Simulation summary

compound & space group & functional & remark & r2SCAN H2O(g) dissociative chemisorption barrier [eV] \\
\hline
(001) C49 hafnium digermanide surface & - & r2SCAN meta-GGA & on (001), with the saddle 0.45 eV below the gas & 0.00 \\
(121) Hf3Rh4Si4 surface & Immm & r2SCAN meta-GGA & on (121), with the saddle 0.81 eV below the gas & 0.00 \\
(10-17) Ta2Cr2C3 surface & R-3m & r2SCAN meta-GGA & on (10−17), with the saddle 0.19 eV below the gas & 0.00 \\
(001) TaNbW surface & Fmm2 & r2SCAN meta-GGA & on the Ta side of (001), with the saddle 0.49 eV below the gas & 0.00 \\